DFT results

With r²SCAN, we obtain for a P atom occupying a S lattice site in a sheet of manganese disulfide (1 out of 24) (remark: doubtful: the moment doesn't fit the electron count, so bands are partly filled on this k-mesh) a net μ_spin per cell of 35.18 μ_B and a largest single-site spin moment (m_max) of 3.149 μ_B.
Calculations on a Hg atom occupying an Al lattice site in AlBBaF2O3 in P-62c (1 out of 6) with DFT-LDA yield a net μ_spin per cell of 1 μ_B and a largest single-site spin moment (m_max) of 0.139 μ_B.
With r²SCAN, we obtain for V substituting for Cu in CuBC4N4 in P-43m (1 in 4) a net μ_spin per cell of 4 μ_B.
With TASK, we obtain for a N atom occupying a Se lattice site (site 2 of 2) in Mo4SSe2Te5 in Cm (1 out of 4) (remark: doubtful) a net μ_spin per cell of 0.129 μ_B and a largest single-site spin moment (m_max) of 0.050 μ_B.